Calculated properties

Formula & Space group & Functional & Result \\
\hline
Ti$_{3}$WNi$_{2}$ & No. 123 & TM & density of states within about 0.2 eV of the Fermi level 1.160 states/eV per atom \\
Ga5PN3Sb & Imm2 & DFT (PBEsol) & calculated band gap 0.0 eV \\